Compound; Symmetry; System; Functional; Remark; Result
LaYFe2CGe2; Cm; (010) surface, 4.0 Å film; vdW-DF3-opt2; -; average DOS within approximately ±0.2 eV of the Fermi level 0.748 states/eV per atom
Ta4AlGe; I422; (100) surface, 12.5 Å film; SOGGA; -; average DOS within approximately ±0.2 eV of the Fermi level 0.725 states/eV per atom
YbNi2Ge2(100) surface; I4/mmm; 6.0 Å slab; HSE06 hybrid DFT; doubtful; average DOS within approximately ±0.2 eV of the Fermi level 0.429 states/eV per atom
Ba6PdAu2Ag; R3; neutral native palladium interstitial, 30-site supercell, all Δμ = 0 relative to the elemental phases; r²SCAN+SOC; doubtful: it includes the strain energy of another functional's geometry; formation energy -0.81 eV
Au; Im-3m; -; HSE06 hybrid DFT; -; average DOS within approximately ±0.4 eV of the Fermi level 0.238 states/eV per atom
MoPd12(001) surface; Im-3; 7.3 Å slab; WC; -; average DOS within approximately ±0.2 eV of the Fermi level 1.098 states/eV per atom
Pt2NiCu3; -; slab cut parallel to the (001) plane, film thickness ~11 Å, plane indexed on the ordered lattice, Co replacing the outermost Cu atoms; r2SCAN meta-GGA; -; maximum spin magnetic moment on a single atom 2.236 Bohr magnetons
Si6Ge5Sn; P-4m2; neutral H interstitial, 24-atom cell; SG4; -; theoretical E_LUMO − E_HOMO 0.000 eV